Formula  Space group  Theory  Shear modulus [GPa]  Elastic modulus (E) [GPa]
orthorhombic TaAl₂  Pnma, No. 62  r2SCAN  96  238
trigonal PbTi₂O₆  P-31m, No. 162  r2SCAN  87  225
rhombohedral Mo₄Ru  R-3m, No. 166  r2SCAN  115  303
hexagonal InGaSe₃  P6₁, No. 169  r²SCAN+rVV10  18  46